DFT results

Cd2Hg4ZnTe7 (space group Cm), tellurium-site iodine (I_Te) (site 4 of 7), 1/21 substitution / DFT-PBEsol / calculated gap between filled and empty levels 0.000 eV
rock-salt PbTe (space group Fm-3m), lead-site tantalum (Ta_Pb), 1/16 substitution / DFT-r2SCAN / calculated gap between filled and empty levels 0.000 eV